DFT results

## SeTi₃ (space group R3̄c)
DFT-r2SCAN results
volume: 19 Å³/atom